Simulation summary

Within HSE06+D3(BJ), C13H16Ru (space group P-1) (remark: doubtful: the cell isn't fully relaxed) is found to have a calculated E_g of 4.31 eV.
Within evGW0@r2SCAN, Be2S7Zn5 (space group No. 160) (+3% biaxial strain in the (0001) plane) is found to have a calculated E_g of 4.05 eV.
Within HSE06 hybrid DFT, AgAl2Cu3Ga2Te8 (space group No. 5) (+1.6% biaxial strain in the (001) plane) is found to have a calculated E_g of 0.82 eV.
Al2PSb (space group No. 122) (at 2 GPa) was studied in HSE06 hybrid DFT, where its calculated E_g equals 1.35 eV.
Br2HfSe (space group No. 160) was studied in DFT (PBEsol) (remark: doubtful: it relaxed to a cell whose proportions differ from the given one's by over 8%), where its calculated E_g equals 1.84 eV.
Within HSE06 hybrid DFT, Y2CoIr2Ni (space group C2/m) is found to have a calculated E_g of 0.00 eV.
Within r2SCAN meta-GGA, Pt5Y (space group No. 8) (on the lattice of PuPt5) is found to have a calculated E_g of 0.00 eV.
Within DFT (PBEsol), CuMg3N8Ti4 (space group No. 1) (remark: doubtful: it relaxed to a cell whose proportions differ from the given one's by over 8%) is found to have a calculated E_g of 0.00 eV.
Within BEEF-vdW, Al2CCr4Si (space group No. 187) is found to have a calculated E_g of 0.00 eV.
AlAuNiPd3 (space group No. 187) was studied in LAK, where its calculated E_g equals 0.00 eV.
B4MgMn2W (space group No. 47) was studied in DFT (PBEsol), where its calculated E_g equals 0.00 eV.
Within TPSSh, Mg2PbTe4Zn (space group No. 6) (+1.5% uniaxial strain along [100], other dimensions held) is found to have a calculated E_g of 1.24 eV.
Within DFT (PBEsol), BaYLiSe3 (space group P21/m) is found to have a calculated E_g of 1.26 eV.
Within PBEsol+DMFT, Ge3Ta3TiV2 (space group No. 38) (+6.75% shear strain between [001] and [100]) is found to have a calculated E_g of 0.00 eV.
Within AM05, B4GaHf (space group No. 71) is found to have a calculated E_g of 0.00 eV.
Within HSE06+D3(BJ), C5H4N2O3Te2 (space group No. 2) is found to have a calculated E_g of 2.69 eV.